Compound & Case & Theory & Remark & Energy change on moving the solute from its most stable bulk Mo site to the most stable segregation site (negative if bound) [eV] \\
\hline
Cu at the Σ3 STGB (boundary plane (111), tilt axis [1$\bar{1}$0]) in bcc Mo & 1.45 solute atoms per nm² & DFT-r2SCAN & this method missed its lab check & -1.09 \\